Computed values

- hydroxylated (101) face of α-cristobalite SiO2 with 4.9 OH nm⁻² present as single silanols, band of the rock of CH3 bonded to N (mixed with the antisymmetric deformation of CH3 bonded to N; Si-N stretch of N bonded to two C and Si; the highest in wavenumber of 4 such; one mode per cell) at the reacting site after the step Hf-O-H* + SiH(NMe2)3 → Hf-O-SiH(NMe2)2* + HNMe2 (earlier: HfCl4 binds at O-H and loses Cl as HCl, then H2O replaces the grafted group's Cl with OH, releasing HCl (three times)), 1.6 nm² per periodic cell: rev-vdW-DF2 (remark: not checked against measurements; the product may have lower forms) surface-normal component of the infrared intensity per cell 0.6 km/mol